Simulation summary

* triclinic WZn3PrN5 [P1]: r²SCAN energy of formation -0.59 eV/atom
* orthorhombic Ir18Sr4Ba2Na3K3Ge18 [Cmm2]: r²SCAN volume 20.8 Å³/atom
* hexagonal Mn2B (dimanganese boride) [P6222]: r²SCAN net moment 0.00 μB/atom
* hexagonal NbC6 [P6/mmm]: r²SCAN shear modulus 179 GPa, Young's modulus 437 GPa